| Crystal | Symmetry | System | Method | Remark | ZPE-uncorrected E_bind(Cl_i–vacancy) with attraction taken as positive [eV] | Eb(Cl–vacancy) for interstitial Cl (positive = bound, incl. r²SCAN ZPE) [eV] |
|---|---|---|---|---|---|---|
| IrSi | Pnma, no. 62 | Cl at a vacancy trap on the Si sublattice, Cl coordinated by 6 Ir and 2 Si | r²SCAN+rVV10 on rescaled r²SCAN geometries | not checked against measurements; the small cell strains the interstitial, raising its energy | 4.70 | 4.73 |